Simulation summary

We ran HSE06 (relaxed in HSE06) on N_O in a-InGaZnO4 (O site, original bond lengths 1.83 Å (Ga), 1.93 Å (Zn), 1.96 Å (Zn)) (remark: a learned potential made the glass; not checked against measurements, and a related check on crystals missed; the RPA puts such levels lower in energy; one site in one model; includes a lasting rearrangement of the glass) and found that its transition level ε(+/−) measured down from the CBM is 1.08 eV.